Formula, Symmetry, System, lab value, Method, Remark, Surface energy [J/m²]
MgAu2TiGe2 (11-20), R3m, 4.3 Å slab, -, DFT (PBEsol), -, 1.20
RhNiAl2 (110), P4/mmm, 10.4 Å slab, -, optB88-vdW, doubtful: it includes the strain energy of another functional's geometry, 1.75
indium monoantimonide (010), Pmmn, 12.2 Å slab, -, DFT (PBE), -, 0.24
InAlCTe (11-20), R3m, 7.2 Å slab, -, DFT (PBE), -, 0.22
Sc2BC2 (110), I4/mmm, 9.4 Å slab, -, DFT (PBE), -, 1.16
Sr2PdZnSi6 (010), Cm, 8.8 Å slab, -, DFT (PBE), -, 0.70
molybdenum (001), -, 9.5 Å slab, "Mo (bcc, Im-3m): mean surface energy 2.2 J/m²", WC, doubtful: it includes the strain energy of another functional's geometry, 3.46
pyrite-type platinum diantimonide (111), Pa-3, 7.5 Å slab, -, r2SCAN meta-GGA, doubtful: it includes the strain energy of another functional's geometry, 1.30
w-boron nitride (10-10), -, 19.9 Å slab, -, PET-OMat-S (machine-learned potential), -, 2.07
zirconium diphosphide (010), Pnma, 5.2 Å slab, -, DFT (PBE), doubtful: it includes the strain energy of another functional's geometry, 1.28
Ru2NiAl3 (010), Cmmm, 6.2 Å slab, -, DFT (PBEsol), -, 2.46
LaCu2 (11-20), P6/mmm, 8.6 Å slab, -, DFT (PBEsol), -, 1.30
FeSi-type cobalt monogermanide (001), -, 7.0 Å slab, -, r2SCAN meta-GGA, -, 1.41
delta-titanium(II) hydride (111), Fm-3m, 7.7 Å slab, -, r2SCAN meta-GGA, doubtful: it includes the strain energy of another functional's geometry, 1.37
WPb2 (0001), P6_222, 12.7 Å slab, -, PET-OMAD-S (machine-learned potential), -, 0.50
iridium (001), -, 9.6 Å slab, -, DFT (PBEsol), -, 3.25